r2SCAN+rVV10 predicts that Si(nPr)(OMe)3 adsorbed on amorphous SiO2 with 4.1 Si-CH3 per nm² (coverage 0.69 per nm², intact) (remark: not checked against measurements; one small patch, and a learned potential made the glass) has an adsorbate binding energy E_b (more negative = stronger binding) of -0.72 eV.
HSE06 on r2SCAN+rVV10 geometries gives the anatase polymorph of TiO2 doped substitutionally with 1 Mg (for Ti) and interstitially with 2 H per 8 formula units (lowest-energy configuration found, zero stress, space group P1) (remark: not checked against measurements) a calculated energy gap of 3.59 eV.
PBEsol ΔSCF on r2SCAN+rVV10 geometries gives a Co atom (bonded to 7 C, and to Ga of the surface) of intact adsorbed CoCp(CO)2 on clean amorphous InGaZnO4 surface (θ = 0.86 nm⁻²) (remark: its lab check passed, but had no case like this; one small patch, and a learned potential made the glass; its calibration, in a metal, may not carry over; a bond of the surface opens; less sure for a transition metal in a compound) a BE(Co 2p3/2) relative to E_vac of the surface prior to adsorption (single-line experimental calibration) of 786.28 eV.
PBEsol predicts that a single Pt adatom on Ru(0001), with a quarter layer of O in hcp hollows (2×2) (unreacted with the surface) (remark: the same calculation in r2SCAN+rVV10 missed its lab check; the program warned about an electronic state) has a −E_ads, relative to the free atom (positive for stable adsorption) of 5.14 eV.